DFT results

compound & space group & system & method & remark & result \\
\hline
hexagonal NiCuAl$_{6}$ & P$\bar{6}$m2 & - & PET-OMat-S (machine-learned potential) & - & C11 111.2 GPa; C12 136.4 GPa; C13 52.14 GPa; C33 159.3 GPa; C44 16.91 GPa \\
cubic GaSn$_{2}$ & Fm$\bar{3}$m & in the AgSn$_{2}$ lattice & MACE-MPA-0 (machine-learned potential) & - & C11 55.57 GPa; C12 47.76 GPa; C44 -12.04 GPa \\
tetragonal ZnSnO$_{2}$ & P4/nmm & - & PBE+D3(BJ) & doubtful: the cell is unstable against strain in DFT & C11 101.3 GPa; C12 128.0 GPa; C13 6.59 GPa; C33 43.77 GPa; C44 -268.5 GPa \\
trigonal BaZnO$_{2}$ & P3m1 & at 0.5 GPa & rigid-ion Morse (force field) & doubtful: it relaxed to a cell whose proportions differ from the given one's by over 8% & C11 22.74 GPa; C12 66.24 GPa; C13 42.91 GPa; C33 183.0 GPa; C44 -163.3 GPa \\